Relaxed structures from a DFT study of these cases:
- a 2-atom Co cluster on bare monoclinic WO3(001)
- a single Co adatom on bare monoclinic WO3(001)
- a 3-atom Co cluster on bare monoclinic WO3(001)
- a 4-atom Co cluster on bare monoclinic WO3(001)
- a 5-atom Co cluster on bare monoclinic WO3(001)
- a 6-atom Co cluster on bare monoclinic WO3(001)

They can include metastable forms and reference structures, such as a clean host or a free molecule. Learned potentials proposed many of the starting structures, and made any amorphous part.

A slab (Co4O96W32, net moment 8.5 μB), relaxed in PBEsol with the first 64 atoms held:
132
Lattice="10.4162 0 0 -0.0416 10.4161 0 0 0 34.3" pbc="T T F"
O 4.424 1.112 2
O 9.318 1.441 2.007
O 9.612 6.32 2
O 4.089 6.649 2.007
W 4.149 1.048 3.661
W 9.276 1.123 3.662
O 8.126 4.812 3.746
O 2.88 4.854 3.699
W 4.048 6.331 3.662
W 9.336 6.256 3.661
O 2.897 10.02 3.746
O 8.067 10.062 3.699
O 2.665 2.281 3.782
O 5.56 5.126 3.781
O 7.852 7.489 3.782
O 0.332 10.335 3.781
O 7.857 2.3 4.171
O 0.109 2.528 4.24
O 5.28 2.56 4.194
O 0.368 5.108 4.168
O 2.628 7.508 4.171
O 5.297 7.736 4.24
O 0.051 7.768 4.194
O 5.555 10.316 4.168
W 1.564 3.659 4.407
W 6.673 3.763 4.408
W 6.751 8.867 4.407
W 1.444 8.971 4.408
O 9.296 0.739 5.964
O 3.805 1.02 5.976
O 4.067 5.947 5.964
O 8.992 6.228 5.976
O 1.916 3.687 6.095
O 6.723 4.072 6.104
O 7.103 8.895 6.095
O 1.494 9.28 6.104
W 4.214 0.994 7.665
W 9.344 1.102 7.664
O 0.459 2.131 7.727
O 5.624 2.179 7.666
O 8.207 2.538 7.728
O 0.05 4.708 7.725
W 9.402 6.202 7.665
W 4.115 6.31 7.664
O 5.646 7.339 7.727
O 0.395 7.387 7.666
O 2.978 7.746 7.728
O 5.237 9.916 7.725
O 3.039 2.491 8.233
O 5.211 4.751 8.222
O 2.626 5.152 8.223
O 8.226 7.699 8.233
O -0.018 9.959 8.222
O 7.813 10.36 8.223
W 1.601 3.622 8.293
W 6.707 3.694 8.293
O 7.883 5.107 8.284
W 6.788 8.83 8.293
W 1.478 8.902 8.293
O 2.654 10.315 8.284
O 4.554 1.029 9.857
O 9.432 1.367 9.868
O 9.741 6.237 9.857
O 4.203 6.575 9.868
O 6.73 3.292 10.008
O 1.224 3.577 10.009
O 1.504 8.508 10.016
O 6.442 8.803 10.035
O 3.02 4.747 11.546
W 4.218 1.001 11.562
W 9.437 1.027 11.567
O 8.282 4.695 11.641
W 4.19 6.2 11.573
W 9.414 6.182 11.56
O 8.244 9.959 11.648
O 2.742 2.144 11.669
O 5.687 5.063 11.72
O 7.933 7.35 11.675
O 3.056 9.924 11.671
O 0.454 10.288 11.674
O 7.958 2.104 12.075
O 5.316 2.464 12.121
O 0.458 5.089 12.1
O 2.735 7.349 12.108
O 0.087 7.674 12.131
W 1.566 8.81 12.136
W 6.792 8.811 12.115
O 5.642 10.284 12.121
O 0.145 2.44 12.182
W 1.613 3.609 12.175
W 6.811 3.585 12.172
O 5.351 7.634 12.192
O 4.091 5.701 13.659
O 9 6.065 13.714
O 3.818 0.982 13.779
O 9.453 0.671 13.853
O 1.934 3.64 13.91
O 6.923 3.755 13.941
O 7.182 8.844 13.913
O 1.56 9.179 13.904
O 3.135 7.713 15.184
W 4.238 6.1 15.354
W 9.378 6.118 15.389
O 5.726 7.269 15.361
O 0.384 7.358 15.407
W 4.172 0.994 15.462
W 9.54 0.905 15.551
O 5.376 9.925 15.59
O 5.683 2.041 15.71
O 0.18 4.773 15.747
O 0.501 2.126 15.793
O 5.357 4.662 15.847
W 1.606 8.698 15.925
W 6.937 8.779 15.893
O 8.341 2.305 15.996
O 3.121 2.399 16.094
W 6.895 3.48 16.14
O 8.046 4.967 16.087
O 8.328 7.538 16.083
W 1.616 3.595 16.222
O 2.765 5.211 16.187
O 0.234 9.951 16.222
O 8.069 10.2 16.186
O 2.948 10.135 16.268
Co 4.416 8.343 16.574
O 1.885 7.888 17.497
O 6.316 8.528 17.624
Co 5.239 5.048 17.783
Co 3.247 6.523 17.771
O 6.547 3.532 17.882
O 1.433 3.623 17.915
Co 5.316 7.109 18.327

A slab (Co4O96W32, net moment 8.6 μB), relaxed in rev-vdW-DF2 with the first 64 atoms held:
132
Lattice="10.4162 0 0 -0.0416 10.4161 0 0 0 34.3" pbc="T T F"
O 4.424 1.112 2
O 9.318 1.441 2.007
O 9.612 6.32 2
O 4.089 6.649 2.007
W 4.149 1.048 3.661
W 9.276 1.123 3.662
O 8.126 4.812 3.746
O 2.88 4.854 3.699
W 4.048 6.331 3.662
W 9.336 6.256 3.661
O 2.897 10.02 3.746
O 8.067 10.062 3.699
O 2.665 2.281 3.782
O 5.56 5.126 3.781
O 7.852 7.489 3.782
O 0.332 10.335 3.781
O 7.857 2.3 4.171
O 0.109 2.528 4.24
O 5.28 2.56 4.194
O 0.368 5.108 4.168
O 2.628 7.508 4.171
O 5.297 7.736 4.24
O 0.051 7.768 4.194
O 5.555 10.316 4.168
W 1.564 3.659 4.407
W 6.673 3.763 4.408
W 6.751 8.867 4.407
W 1.444 8.971 4.408
O 9.296 0.739 5.964
O 3.805 1.02 5.976
O 4.067 5.947 5.964
O 8.992 6.228 5.976
O 1.916 3.687 6.095
O 6.723 4.072 6.104
O 7.103 8.895 6.095
O 1.494 9.28 6.104
W 4.214 0.994 7.665
W 9.344 1.102 7.664
O 0.459 2.131 7.727
O 5.624 2.179 7.666
O 8.207 2.538 7.728
O 0.05 4.708 7.725
W 9.402 6.202 7.665
W 4.115 6.31 7.664
O 5.646 7.339 7.727
O 0.395 7.387 7.666
O 2.978 7.746 7.728
O 5.237 9.916 7.725
O 3.039 2.491 8.233
O 5.211 4.751 8.222
O 2.626 5.152 8.223
O 8.226 7.699 8.233
O -0.018 9.959 8.222
O 7.813 10.36 8.223
W 1.601 3.622 8.293
W 6.707 3.694 8.293
O 7.883 5.107 8.284
W 6.788 8.83 8.293
W 1.478 8.902 8.293
O 2.654 10.315 8.284
O 4.554 1.029 9.857
O 9.432 1.367 9.868
O 9.741 6.237 9.857
O 4.203 6.575 9.868
O 6.736 3.264 10.011
O 1.198 3.58 10.014
O 1.51 8.479 10.018
O 6.42 8.804 10.041
O 3.059 4.694 11.53
W 4.198 1.002 11.563
W 9.456 0.993 11.567
O 2.692 2.09 11.647
O 8.331 4.637 11.646
W 4.211 6.165 11.567
W 9.396 6.184 11.563
O 8.281 9.907 11.637
O 5.739 5.083 11.688
O 7.89 7.303 11.666
O 3.106 9.864 11.674
O 0.505 10.307 11.662
O 7.928 2.045 12.122
O 5.278 2.494 12.139
O 0.491 5.12 12.139
O 2.709 7.282 12.147
O 0.048 7.702 12.143
W 6.774 8.812 12.138
O 5.678 10.316 12.148
O 0.107 2.457 12.216
W 1.596 3.609 12.187
W 6.828 3.554 12.188
O 5.313 7.652 12.225
W 1.586 8.775 12.153
O 4.137 5.617 13.672
O 8.971 6.054 13.732
O 3.8 0.964 13.789
O 9.489 0.588 13.867
O 1.976 3.608 13.915
O 7.186 8.836 13.938
O 1.577 9.159 13.92
O 6.915 3.787 13.961
O 3.194 7.686 15.243
W 4.26 6.037 15.36
W 9.398 6.081 15.403
O 5.78 7.182 15.401
O 0.453 7.275 15.417
W 4.182 0.968 15.472
W 9.573 0.851 15.567
O 5.752 1.981 15.657
O 0.169 4.682 15.713
O 5.328 9.851 15.67
O 0.584 2.033 15.803
W 6.954 8.742 15.94
O 8.415 2.313 15.979
O 5.321 4.606 15.984
W 1.634 8.662 15.964
O 8.036 4.971 16.141
O 8.394 7.549 16.105
O 3.204 2.422 16.153
W 6.927 3.433 16.153
W 1.641 3.555 16.248
O 2.763 5.211 16.219
O 2.862 10.181 16.232
O 8.032 10.214 16.215
O 0.191 9.856 16.269
Co 4.482 8.231 16.691
O 1.935 7.874 17.55
O 6.368 8.465 17.688
O 6.585 3.416 17.895
O 1.416 3.605 17.942
Co 3.286 6.452 17.914
Co 5.248 4.956 17.979
Co 5.383 7.032 18.477

A slab (Co5O96W32, net moment 9.1 μB), relaxed in r2SCAN+rVV10 with the first 64 atoms held:
133
Lattice="10.4162 0 0 -0.0416 10.4161 0 0 0 34.3" pbc="T T F"
O 4.424 1.112 2
O 9.318 1.441 2.007
O 9.612 6.32 2
O 4.089 6.649 2.007
W 4.149 1.048 3.661
W 9.276 1.123 3.662
O 8.126 4.812 3.746
O 2.88 4.854 3.699
W 4.048 6.331 3.662
W 9.336 6.256 3.661
O 2.897 10.02 3.746
O 8.067 10.062 3.699
O 2.665 2.281 3.782
O 5.56 5.126 3.781
O 7.852 7.489 3.782
O 0.332 10.335 3.781
O 7.857 2.3 4.171
O 0.109 2.528 4.24
O 5.28 2.56 4.194
O 0.368 5.108 4.168
O 2.628 7.508 4.171
O 5.297 7.736 4.24
O 0.051 7.768 4.194
O 5.555 10.316 4.168
W 1.564 3.659 4.407
W 6.673 3.763 4.408
W 6.751 8.867 4.407
W 1.444 8.971 4.408
O 9.296 0.739 5.964
O 3.805 1.02 5.976
O 4.067 5.947 5.964
O 8.992 6.228 5.976
O 1.916 3.687 6.095
O 6.723 4.072 6.104
O 7.103 8.895 6.095
O 1.494 9.28 6.104
W 4.214 0.994 7.665
W 9.344 1.102 7.664
O 0.459 2.131 7.727
O 5.624 2.179 7.666
O 8.207 2.538 7.728
O 0.05 4.708 7.725
W 9.402 6.202 7.665
W 4.115 6.31 7.664
O 5.646 7.339 7.727
O 0.395 7.387 7.666
O 2.978 7.746 7.728
O 5.237 9.916 7.725
O 3.039 2.491 8.233
O 5.211 4.751 8.222
O 2.626 5.152 8.223
O 8.226 7.699 8.233
O -0.018 9.959 8.222
O 7.813 10.36 8.223
W 1.601 3.622 8.293
W 6.707 3.694 8.293
O 7.883 5.107 8.284
W 6.788 8.83 8.293
W 1.478 8.902 8.293
O 2.654 10.315 8.284
O 4.554 1.029 9.857
O 9.432 1.367 9.868
O 9.741 6.237 9.857
O 4.203 6.575 9.868
O 6.735 3.281 9.985
O 1.215 3.581 9.996
O 1.509 8.504 9.997
O 6.385 8.793 9.99
W 4.22 1.02 11.557
W 9.418 0.984 11.558
O 2.724 2.119 11.65
O 3.033 4.729 11.571
W 4.202 6.185 11.558
W 9.392 6.219 11.56
O 7.915 7.353 11.608
O 8.216 9.942 11.551
O 8.288 4.694 11.668
O 5.69 5.071 11.693
O 3.067 9.904 11.685
O 0.46 10.278 11.717
O 7.948 2.111 12.099
O 5.302 2.484 12.095
O 0.46 5.081 12.132
O 2.719 7.319 12.106
O 0.092 7.692 12.127
O 5.648 10.296 12.108
O 0.138 2.431 12.19
W 1.583 3.601 12.172
W 6.823 3.59 12.205
O 5.324 7.636 12.187
W 1.603 8.798 12.178
W 6.769 8.813 12.157
O 9.32 0.565 13.718
O 4.136 5.757 13.741
O 8.964 6.193 13.682
O 3.913 0.973 13.815
O 1.993 3.565 13.901
O 7.132 8.831 13.892
O 6.804 3.81 13.957
O 1.684 9.09 13.965
W 9.431 6.132 15.338
W 9.4 0.873 15.399
O 0.125 4.627 15.381
W 4.29 6.075 15.419
O 0.557 7.227 15.372
W 4.176 0.935 15.504
O 5.723 7.24 15.493
O 0.465 2.016 15.566
O 5.32 9.89 15.728
O 8.29 2.347 15.754
O 5.639 2.059 15.914
O 3.166 7.548 15.903
W 1.57 3.481 15.998
O 8.015 5.03 15.992
O 8.387 7.613 15.964
W 1.587 8.784 15.988
W 6.786 8.765 16.024
O 0.091 9.901 16.011
O 3.058 2.353 16.09
O 5.323 4.712 16.122
O 2.734 5.057 16.121
O 7.942 10.251 16.089
W 6.833 3.49 16.177
O 2.791 10.195 16.22
Co 1.706 6.475 17.025
O 1.177 3.486 17.746
O 1.201 8.28 17.752
O 6.605 8.543 17.784
O 7.073 3.568 17.909
Co 8.427 5.195 17.943
Co 8.154 7.447 18.04
Co 0.152 4.917 18.288
Co 10.277 7.106 18.459

A slab (Co5O96W32, net moment 9.9 μB), relaxed in r2SCAN+rVV10 with the first 64 atoms held:
133
Lattice="10.4162 0 0 -0.0416 10.4161 0 0 0 34.3" pbc="T T F"
O 4.424 1.112 2
O 9.318 1.441 2.007
O 9.612 6.32 2
O 4.089 6.649 2.007
W 4.149 1.048 3.661
W 9.276 1.123 3.662
O 8.126 4.812 3.746
O 2.88 4.854 3.699
W 4.048 6.331 3.662
W 9.336 6.256 3.661
O 2.897 10.02 3.746
O 8.067 10.062 3.699
O 2.665 2.281 3.782
O 5.56 5.126 3.781
O 7.852 7.489 3.782
O 0.332 10.335 3.781
O 7.857 2.3 4.171
O 0.109 2.528 4.24
O 5.28 2.56 4.194
O 0.368 5.108 4.168
O 2.628 7.508 4.171
O 5.297 7.736 4.24
O 0.051 7.768 4.194
O 5.555 10.316 4.168
W 1.564 3.659 4.407
W 6.673 3.763 4.408
W 6.751 8.867 4.407
W 1.444 8.971 4.408
O 9.296 0.739 5.964
O 3.805 1.02 5.976
O 4.067 5.947 5.964
O 8.992 6.228 5.976
O 1.916 3.687 6.095
O 6.723 4.072 6.104
O 7.103 8.895 6.095
O 1.494 9.28 6.104
W 4.214 0.994 7.665
W 9.344 1.102 7.664
O 0.459 2.131 7.727
O 5.624 2.179 7.666
O 8.207 2.538 7.728
O 0.05 4.708 7.725
W 9.402 6.202 7.665
W 4.115 6.31 7.664
O 5.646 7.339 7.727
O 0.395 7.387 7.666
O 2.978 7.746 7.728
O 5.237 9.916 7.725
O 3.039 2.491 8.233
O 5.211 4.751 8.222
O 2.626 5.152 8.223
O 8.226 7.699 8.233
O -0.018 9.959 8.222
O 7.813 10.36 8.223
W 1.601 3.622 8.293
W 6.707 3.694 8.293
O 7.883 5.107 8.284
W 6.788 8.83 8.293
W 1.478 8.902 8.293
O 2.654 10.315 8.284
O 4.554 1.029 9.857
O 9.432 1.367 9.868
O 9.741 6.237 9.857
O 4.203 6.575 9.868
O 6.74 3.284 9.998
O 1.216 3.588 10.011
O 1.516 8.506 10.014
O 6.384 8.801 10.004
W 4.211 1.026 11.55
W 9.426 0.974 11.549
W 4.21 6.174 11.55
O 8.227 9.936 11.548
O 2.713 2.113 11.637
O 3.044 4.723 11.571
W 9.381 6.222 11.552
O 7.905 7.348 11.592
O 8.297 4.689 11.67
O 5.705 5.077 11.677
O 3.078 9.902 11.693
O 0.473 10.283 11.7
O 7.942 2.096 12.091
O 5.293 2.493 12.084
W 1.568 3.608 12.142
O 0.461 5.095 12.13
O 2.718 7.305 12.096
O 0.085 7.696 12.12
W 1.606 8.784 12.138
W 6.754 8.82 12.127
O 5.651 10.311 12.109
O 0.127 2.436 12.182
W 6.826 3.576 12.175
O 5.316 7.641 12.183
O 9.335 0.561 13.702
O 4.149 5.749 13.725
O 8.953 6.197 13.671
O 3.913 0.994 13.803
O 1.978 3.562 13.878
O 6.802 3.799 13.933
O 7.132 8.83 13.864
O 1.688 9.08 13.939
W 9.434 6.127 15.322
W 9.404 0.871 15.383
O 0.121 4.625 15.352
W 4.302 6.071 15.402
O 0.558 7.217 15.36
W 4.18 0.935 15.491
O 5.741 7.221 15.489
O 0.46 2.017 15.6
O 8.291 2.365 15.698
O 5.329 9.881 15.662
O 3.184 7.554 15.86
O 8.41 7.638 15.941
W 1.599 8.792 15.945
O 5.646 2.04 15.955
W 1.578 3.484 15.98
O 8.005 5.049 15.985
W 6.795 8.773 15.997
O 0.093 9.894 15.96
O 3.07 2.372 16.06
O 5.322 4.692 16.088
O 2.742 5.066 16.105
O 7.945 10.265 16.095
W 6.84 3.48 16.154
O 2.804 10.204 16.215
Co 1.72 6.5 16.981
O 1.198 3.515 17.732
O 1.199 8.294 17.713
O 6.583 8.552 17.754
O 7.097 3.572 17.884
Co 8.422 5.199 17.944
Co 8.15 7.465 17.985
Co 0.161 4.943 18.258
Co 10.277 7.133 18.429

A slab (Co5O96W32, net moment 10.5 μB), relaxed in r2SCAN+rVV10 with the first 64 atoms held:
133
Lattice="10.4162 0 0 -0.0416 10.4161 0 0 0 34.3" pbc="T T F"
O 4.424 1.112 2
O 9.318 1.441 2.007
O 9.612 6.32 2
O 4.089 6.649 2.007
W 4.149 1.048 3.661
W 9.276 1.123 3.662
O 8.126 4.812 3.746
O 2.88 4.854 3.699
W 4.048 6.331 3.662
W 9.336 6.256 3.661
O 2.897 10.02 3.746
O 8.067 10.062 3.699
O 2.665 2.281 3.782
O 5.56 5.126 3.781
O 7.852 7.489 3.782
O 0.332 10.335 3.781
O 7.857 2.3 4.171
O 0.109 2.528 4.24
O 5.28 2.56 4.194
O 0.368 5.108 4.168
O 2.628 7.508 4.171
O 5.297 7.736 4.24
O 0.051 7.768 4.194
O 5.555 10.316 4.168
W 1.564 3.659 4.407
W 6.673 3.763 4.408
W 6.751 8.867 4.407
W 1.444 8.971 4.408
O 9.296 0.739 5.964
O 3.805 1.02 5.976
O 4.067 5.947 5.964
O 8.992 6.228 5.976
O 1.916 3.687 6.095
O 6.723 4.072 6.104
O 7.103 8.895 6.095
O 1.494 9.28 6.104
W 4.214 0.994 7.665
W 9.344 1.102 7.664
O 0.459 2.131 7.727
O 5.624 2.179 7.666
O 8.207 2.538 7.728
O 0.05 4.708 7.725
W 9.402 6.202 7.665
W 4.115 6.31 7.664
O 5.646 7.339 7.727
O 0.395 7.387 7.666
O 2.978 7.746 7.728
O 5.237 9.916 7.725
O 3.039 2.491 8.233
O 5.211 4.751 8.222
O 2.626 5.152 8.223
O 8.226 7.699 8.233
O -0.018 9.959 8.222
O 7.813 10.36 8.223
W 1.601 3.622 8.293
W 6.707 3.694 8.293
O 7.883 5.107 8.284
W 6.788 8.83 8.293
W 1.478 8.902 8.293
O 2.654 10.315 8.284
O 4.554 1.029 9.857
O 9.432 1.367 9.868
O 9.741 6.237 9.857
O 4.203 6.575 9.868
O 6.741 3.284 10.002
O 1.221 3.594 10.024
O 1.516 8.479 9.999
O 6.387 8.797 10.004
W 9.428 0.945 11.547
W 4.215 6.182 11.549
W 9.371 6.236 11.547
O 8.211 9.926 11.534
W 4.206 1.015 11.55
O 2.724 2.13 11.634
O 3.052 4.726 11.595
O 7.893 7.336 11.612
O 0.477 10.27 11.648
O 8.301 4.694 11.66
O 5.699 5.077 11.679
O 3.08 9.896 11.659
O 7.963 2.1 12.12
O 5.311 2.481 12.115
W 1.556 3.613 12.099
O 0.456 5.087 12.126
O 2.718 7.292 12.096
O 0.071 7.686 12.114
W 1.607 8.774 12.15
O 5.653 10.311 12.128
O 0.148 2.422 12.192
W 6.835 3.574 12.173
O 5.303 7.654 12.166
W 6.746 8.82 12.155
O 9.373 0.437 13.638
O 3.835 0.939 13.732
O 8.964 6.171 13.725
O 4.209 5.835 13.798
O 1.997 3.629 13.882
O 6.841 3.897 13.92
O 7.096 8.761 13.894
O 1.658 9.038 13.91
O 0.613 1.976 15.204
W 9.507 0.898 15.289
W 4.215 0.905 15.399
O 8.424 2.47 15.428
W 9.38 6.195 15.386
W 4.24 6.04 15.495
O 5.715 2.04 15.579
O 0.149 4.696 15.567
O 0.448 7.274 15.564
O 5.328 9.876 15.649
W 1.687 3.458 15.842
O 3.096 7.517 15.826
O 5.659 7.249 15.881
O 0.12 9.905 15.949
O 7.952 10.328 15.936
O 8.313 7.583 16.037
O 3.154 2.332 16.103
W 6.844 3.478 16.079
O 5.396 4.67 16.061
O 2.799 4.956 16.129
W 1.674 8.694 16.055
W 6.784 8.734 16.086
O 2.822 10.188 16.086
O 8.116 4.982 16.267
Co 9.438 3.542 16.878
O 0.924 3.139 17.517
O 6.659 3.156 17.845
O 1.412 8.6 17.807
O 6.821 9.002 17.825
Co 8.302 0.036 17.925
Co 0.093 10.034 17.997
Co 10.255 1.768 18.312
Co 8.055 2.131 18.406

A slab (Co5O96W32, net moment 9.5 μB), relaxed in r2SCAN+rVV10 with the first 64 atoms held:
133
Lattice="10.4162 0 0 -0.0416 10.4161 0 0 0 34.3" pbc="T T F"
O 4.424 1.112 2
O 9.318 1.441 2.007
O 9.612 6.32 2
O 4.089 6.649 2.007
W 4.149 1.048 3.661
W 9.276 1.123 3.662
O 8.126 4.812 3.746
O 2.88 4.854 3.699
W 4.048 6.331 3.662
W 9.336 6.256 3.661
O 2.897 10.02 3.746
O 8.067 10.062 3.699
O 2.665 2.281 3.782
O 5.56 5.126 3.781
O 7.852 7.489 3.782
O 0.332 10.335 3.781
O 7.857 2.3 4.171
O 0.109 2.528 4.24
O 5.28 2.56 4.194
O 0.368 5.108 4.168
O 2.628 7.508 4.171
O 5.297 7.736 4.24
O 0.051 7.768 4.194
O 5.555 10.316 4.168
W 1.564 3.659 4.407
W 6.673 3.763 4.408
W 6.751 8.867 4.407
W 1.444 8.971 4.408
O 9.296 0.739 5.964
O 3.805 1.02 5.976
O 4.067 5.947 5.964
O 8.992 6.228 5.976
O 1.916 3.687 6.095
O 6.723 4.072 6.104
O 7.103 8.895 6.095
O 1.494 9.28 6.104
W 4.214 0.994 7.665
W 9.344 1.102 7.664
O 0.459 2.131 7.727
O 5.624 2.179 7.666
O 8.207 2.538 7.728
O 0.05 4.708 7.725
W 9.402 6.202 7.665
W 4.115 6.31 7.664
O 5.646 7.339 7.727
O 0.395 7.387 7.666
O 2.978 7.746 7.728
O 5.237 9.916 7.725
O 3.039 2.491 8.233
O 5.211 4.751 8.222
O 2.626 5.152 8.223
O 8.226 7.699 8.233
O -0.018 9.959 8.222
O 7.813 10.36 8.223
W 1.601 3.622 8.293
W 6.707 3.694 8.293
O 7.883 5.107 8.284
W 6.788 8.83 8.293
W 1.478 8.902 8.293
O 2.654 10.315 8.284
O 4.554 1.029 9.857
O 9.432 1.367 9.868
O 9.741 6.237 9.857
O 4.203 6.575 9.868
O 6.743 3.272 9.998
O 1.219 3.595 10.012
O 1.522 8.483 10.002
O 6.395 8.813 10.01
W 4.197 1.026 11.548
W 9.456 0.961 11.547
W 4.226 6.165 11.547
W 9.371 6.235 11.546
O 2.721 2.124 11.639
O 3.037 4.726 11.58
O 8.295 4.687 11.646
O 5.707 5.065 11.649
O 7.903 7.356 11.582
O 8.229 9.936 11.585
O 0.484 10.274 11.638
O 3.085 9.902 11.669
O 7.958 2.094 12.113
O 5.306 2.482 12.102
W 1.56 3.624 12.148
O 0.45 5.096 12.146
O 2.73 7.304 12.111
O 0.081 7.69 12.121
W 1.617 8.771 12.146
W 6.751 8.829 12.142
O 5.649 10.306 12.135
O 0.133 2.434 12.162
W 6.844 3.56 12.162
O 5.323 7.639 12.168
O 9.447 0.546 13.703
O 4.201 5.743 13.709
O 8.893 6.182 13.656
O 3.869 0.977 13.814
O 1.944 3.555 13.89
O 6.831 3.839 13.924
O 7.122 8.784 13.897
O 1.668 9.113 13.902
W 9.429 6.175 15.287
O 0.466 7.314 15.296
W 9.453 0.864 15.386
O 0.156 4.717 15.426
W 4.24 6.068 15.39
W 4.121 0.945 15.502
O 8.282 2.344 15.616
O 5.694 7.264 15.586
O 0.448 2.071 15.662
O 3.118 7.571 15.662
O 5.308 9.909 15.755
O 5.614 2.062 15.888
W 1.593 3.561 16.002
O 2.784 5.038 16.021
O 8.049 5.056 16.037
O 8.402 7.611 16.05
W 1.618 8.708 15.988
W 6.753 8.787 15.993
O 0.126 9.909 16.018
O 7.96 10.254 16.024
O 3.04 2.367 16.113
W 6.823 3.47 16.071
O 5.364 4.717 16.06
O 2.78 10.176 16.206
O 1.374 8.165 17.679
O 7.116 3.508 17.809
O 1.207 3.668 17.754
O 6.724 8.565 17.769
Co 8.414 5.076 17.948
Co 8.209 7.387 18.038
Co 0.035 7.06 18.338
Co 0.102 4.864 18.577
Co 9.062 6.105 19.889

A slab (Co5O96W32, net moment 9.5 μB), relaxed in r2SCAN+rVV10 with the first 64 atoms held:
133
Lattice="10.4162 0 0 -0.0416 10.4161 0 0 0 34.3" pbc="T T F"
O 4.424 1.112 2
O 9.318 1.441 2.007
O 9.612 6.32 2
O 4.089 6.649 2.007
W 4.149 1.048 3.661
W 9.276 1.123 3.662
O 8.126 4.812 3.746
O 2.88 4.854 3.699
W 4.048 6.331 3.662
W 9.336 6.256 3.661
O 2.897 10.02 3.746
O 8.067 10.062 3.699
O 2.665 2.281 3.782
O 5.56 5.126 3.781
O 7.852 7.489 3.782
O 0.332 10.335 3.781
O 7.857 2.3 4.171
O 0.109 2.528 4.24
O 5.28 2.56 4.194
O 0.368 5.108 4.168
O 2.628 7.508 4.171
O 5.297 7.736 4.24
O 0.051 7.768 4.194
O 5.555 10.316 4.168
W 1.564 3.659 4.407
W 6.673 3.763 4.408
W 6.751 8.867 4.407
W 1.444 8.971 4.408
O 9.296 0.739 5.964
O 3.805 1.02 5.976
O 4.067 5.947 5.964
O 8.992 6.228 5.976
O 1.916 3.687 6.095
O 6.723 4.072 6.104
O 7.103 8.895 6.095
O 1.494 9.28 6.104
W 4.214 0.994 7.665
W 9.344 1.102 7.664
O 0.459 2.131 7.727
O 5.624 2.179 7.666
O 8.207 2.538 7.728
O 0.05 4.708 7.725
W 9.402 6.202 7.665
W 4.115 6.31 7.664
O 5.646 7.339 7.727
O 0.395 7.387 7.666
O 2.978 7.746 7.728
O 5.237 9.916 7.725
O 3.039 2.491 8.233
O 5.211 4.751 8.222
O 2.626 5.152 8.223
O 8.226 7.699 8.233
O -0.018 9.959 8.222
O 7.813 10.36 8.223
W 1.601 3.622 8.293
W 6.707 3.694 8.293
O 7.883 5.107 8.284
W 6.788 8.83 8.293
W 1.478 8.902 8.293
O 2.654 10.315 8.284
O 4.554 1.029 9.857
O 9.432 1.367 9.868
O 9.741 6.237 9.857
O 4.203 6.575 9.868
O 6.754 3.261 9.997
O 1.24 3.593 10.015
O 1.519 8.479 10.001
O 6.435 8.809 10.013
W 4.206 1.003 11.551
W 9.467 0.984 11.552
O 3.062 4.729 11.632
O 8.318 4.681 11.647
O 5.731 5.069 11.608
W 4.247 6.184 11.551
W 9.388 6.214 11.55
O 3.083 9.893 11.641
O 0.487 10.288 11.64
O 2.729 2.129 11.669
O 7.916 7.338 11.665
O 8.26 9.937 11.661
O 7.962 2.089 12.114
O 5.311 2.488 12.106
W 6.836 3.559 12.137
O 0.476 5.102 12.113
O 2.739 7.307 12.131
O 0.085 7.693 12.098
O 5.331 7.657 12.145
W 1.606 8.768 12.134
O 5.666 10.312 12.111
O 0.138 2.447 12.161
W 1.589 3.625 12.17
W 6.779 8.832 12.189
O 3.875 0.903 13.726
O 4.341 5.773 13.671
O 9.056 6.142 13.732
O 9.501 0.613 13.796
O 1.884 3.585 13.934
O 6.872 3.866 13.897
O 7.065 8.789 13.943
O 1.584 9.118 13.888
W 4.215 6.144 15.345
W 4.208 0.952 15.405
W 9.384 6.16 15.412
O 3.123 7.644 15.351
W 9.492 0.853 15.486
O 5.711 2.066 15.577
O 0.467 7.277 15.604
O 8.357 2.368 15.717
O 0.13 4.691 15.71
O 5.38 9.933 15.74
O 0.486 2.034 15.942
O 5.671 7.241 15.869
O 3.148 2.396 16
W 6.908 3.49 16
O 5.317 4.675 15.965
O 2.756 5.149 15.984
O 8.33 7.604 16.04
W 1.644 8.742 15.968
W 1.591 3.517 16.076
O 8.021 5.025 16.078
O 0.162 9.876 16.087
O 2.825 10.228 16.078
W 6.854 8.81 16.163
O 8.018 10.264 16.203
O 1.806 8.352 17.718
O 6.716 3.372 17.776
O 1.691 3.794 17.816
Co 3.139 5.207 17.943
Co 5.248 7.071 17.883
O 6.526 8.617 17.886
Co 5.403 4.751 17.985
Co 3.108 7.326 18.452
Co 4.421 6.003 19.77
